DFT-PBEsol predicts that the band of the rock of CH3 bonded to C (the 3rd highest in wavenumber of 3 such; one mode per cell) at the reacting site after the step O-H* + Mo(NtBu)2(NMe2)2 → O-Mo(NtBu)2(NMe2)* + HNMe2 on Q³ α-cristobalite SiO2(101) surface (4.9 SiOH nm⁻²) (A_cell = 1.6 nm²) (remark: not checked against measurements; the product may have lower forms; less sure, as it couples to atoms that were held) has an I_IR per cell (E ⊥ surface) of 0.6 km/mol.